First-principles data

Compound & Case & Theory & Result \\
\hline
gaseous Ta(NtBu)Br3 & - & PBE0-D3(BJ) & Ta-N distance (centre to ligand) 1.734 Å; Ta-Br distance (centre to ligand) 2.433 Å; intrinsic atomic orbital charge on the central Ta 1.13 e; Bader charge on the central Ta 2.31 e \\
gaseous Ta(NtBu)H3⁺ & doublet, rearranged, cation of: (tert-butylimido)trihydridotantalum & ωB97X-D3(BJ) & Ta-N distance 1.866 Å; shortest Ta-H distance 1.749 Å \\
ligand exchange between TaF$_5$ and SiH$_3$N(CH$_3$)$_2$ to give Ta(N(CH$_3$)$_2$)F$_4$ and SiH$_3$F in the gas phase & - & ωB97X-D3(BJ) & Ta-N distance (new bond in the first product) 1.93 Å; Ta-N Mayer bond order (new bond in the first product) 1.24; Hirshfeld charge on the Ta in the first product 0.91 e; Si-F distance (new bond in the second product) 1.61 Å; Si-F Mayer bond order (new bond in the second product) 1.06; Hirshfeld charge on the Si in the second product 0.43 e \\
protonolysis reaction TaF$_5$ + HN(CH$_3$)$_2$ → Ta(N(CH$_3$)$_2$)F$_4$ + HF in the gas phase & - & ωB97X-D3(BJ) & Ta-N distance (new bond in the first product) 1.93 Å; Ta-N Mayer bond order (new bond in the first product) 1.24; Hirshfeld charge on the Ta in the first product 0.91 e; H-F distance (new bond in the second product) 0.93 Å; H-F Mayer bond order (new bond in the second product) 0.97 \\
gaseous Ta(NtBu)Br2 & name: dibromo(tert-butylimido)tantalum & ωB97X-D3(BJ) & Ta-N distance 1.741 Å; Ta-Br distance (center to ligand) 2.452 Å; Br-Ta-Br angle 134 degrees; Br-Ta-N angle 113 degrees \\
ligand exchange between TaI$_5$ and SiH$_3$N(CH$_3$)$_2$ to give Ta(N(CH$_3$)$_2$)I4 and SiH$_3$I in the gas phase & - & ωB97X-D3(BJ) & Ta-N distance (new bond in the first product) 1.90 Å; Ta-N Mayer bond order (new bond in the first product) 1.38; Hirshfeld charge on the Ta in the first product 0.45 e; Si-I distance (new bond in the second product) 2.42 Å; Si-I Mayer bond order (new bond in the second product) 1.14; Hirshfeld charge on the Si in the second product 0.28 e \\
gaseous Ta(NtBu)(OH)2⁺ & singlet, cation of: (tert-butylimido)dihydroxotantalum & ωB97X-D3(BJ) & Ta-N distance 1.729 Å; Ta-O distance (center to ligand) 1.861 Å; N-Ta-O angle 108 degrees; O-Ta-O angle 109 degrees \\
gaseous Ta(NMe2)3 & name: tris(dimethylamido)tantalum & ωB97X-D3(BJ) & Ta-N distance (center to ligand) 1.961 Å; N-Ta-N angle 120 degrees \\
first transition state in the aqueous cleavage of the Ta-N bond of TaO(OH)2-NHTaO(OH)2 (a cluster model of the oxidised surface of a nitride of Ta) by HF2⁻ & 3 further explicit waters, etchant at 1 mol/L, a path on which the metal first binds the new group; at this point: Ta-F forms and H transfer & B3LYP-D4/C-PCM & Ta-N distance (bond to the leaving group) 2.192 Å; magnitude of the imaginary frequency 78 cm-1; Ta-F distance (forming bond) 3.189 Å; angle between the forming bond and the bond to the leaving group 82 degrees \\
gaseous Ta(NMe2)2⁻ & triplet, anion of: bis(dimethylamido)tantalum & ωB97X-D3(BJ) & Ta-N distance (center to ligand) 2.030 Å; N-Ta-N angle 145 degrees \\
product complex of the gas-phase ligand exchange Ta((CH3)3CN)(N(CH3)2)3 + Si2H6 → TaH((CH3)3CN)(N(CH3)2)2 + CH3N(CH3)SiH2SiH3 & singlet & ωB97X-D3(BJ) & Ta-N distance (bond that the reaction breaks) 2.38 Å; Ta-N Mayer bond order (bond that the reaction breaks) 0.31; Si-H distance (bond that the reaction breaks) 2.91 Å; Si-H Mayer bond order (bond that the reaction breaks) 0.00; Ta-H distance (bond that the reaction forms) 1.83 Å; Ta-H Mayer bond order (bond that the reaction forms) 0.94 \\
gas-phase conversion of TaF$_5$ to Ta(NH$_2$NH)F$_4$ via protonolysis by N$_2$H$_4$ with release of HF & - & ωB97X-D3(BJ) & Ta-N distance (new bond in the first product) 1.98 Å; Ta-N Mayer bond order (new bond in the first product) 1.48; Hirshfeld charge on the Ta in the first product 0.88 e; H-F distance (new bond in the second product) 0.93 Å; H-F Mayer bond order (new bond in the second product) 0.97 \\